First-principles data

[DFT-PBEsol] intermetallic Mn2Pd6Ag(1 0 0) [C2/m], film 4.1 angstroms in thickness (remark: not the ground state): density of electronic states g(E) within roughly 0.2 eV on either side of the Fermi level = 0.710 states/eV per atom, spin polarization around the Fermi energy = -20.89 %, largest atomic spin magnetic moment = 4.108 μ_B
[DFT-r2SCAN] intermetallic YSc2Cu(1 1 0) [Cmcm], film 8.5 angstroms in thickness: density of electronic states g(E) within roughly 0.2 eV on either side of the Fermi level = 1.277 states/eV per atom
[DFT-HSE06] MoWGe2Si2(0 1 0) [Amm2], film 4.6 angstroms in thickness (remark: doubtful): density of electronic states g(E) within roughly 0.2 eV on either side of the Fermi level = 0.389 states/eV per atom
[DFT-HSE06] titanium molybdenum carbide Ti4MoC4 [I4/m], (1 0 0) surface plane, film 6.8 angstroms in thickness: density of electronic states g(E) within roughly 0.2 eV on either side of the Fermi level = 0.319 states/eV per atom